DFT results

Compound  Space group  Method  Reflectance (450 nm) [%]  Reflectance (550 nm) [%]  Reflectance (633 nm) [%]  Reflectance (650 nm) [%]
rhombohedral calcium yttrium magnesium sulfide Ca3Y3MgS8  R-3m  r2SCAN meta-GGA  16  13  10  9
Te2Se  P63/mmc  r2SCAN+rVV10  78  81  82  82